First-principles data

formula, space group, system, method, remark, result
HfP2S6, Fdd2, -, HSE06, -, computed largest gap near E_F 3.339 eV; computed highest occupied to lowest unoccupied eigenvalue gap 3.339 eV
TaNi5, F-43m, "neutral Ni-on-Ta antisite, 24-atom cell", LDA, doubtful, cell spin magnetic moment 0.013 μB; largest atomic spin magnetic moment 0.004 μB
CsAgC2, P42/mmc, "neutral H interstitial, 32-atom cell, from the pure elements", r2SCAN, -, E_f 1.14 eV
orthorhombic Sr2MgGa3Sn4, "C222, No. 21", "Zn at the Sn position (site 1 of 3), substituted fraction x = 1/12", PET-OMAD-S (machine-learned potential), doubtful, substitutional energy -0.11 eV